Calculated properties

[rev-vdW-DF2] F6 Sn2 Zn1 [Immm, No. 71]: calculated min. direct gap = 3.217 eV
[LDA] D022 VAl3: avg. Fermi velocity v_F = 2.111 10⁵ m/s